Calculated properties

We ran r²SCAN+DMFT at 600 K with a fixed double counting and no 4f levels on trivalent Ce on orthorhombic CeFe2Ga8 in Pbam, orthorhombic and found that its α_DMFT(λ = 5000 nm) is 19.4 per μm, its paramagnetic gap from the DMFT optics calculation is 0.0 eV, its conductivity spectral weight from 0 to 0.5 eV in DMFT, normalised to its band-theory value is 95 %, its reflectivity at 5000 nm (DMFT) is 77 % and its solar absorptance αs of a planar surface (DMFT) is 39.8 %.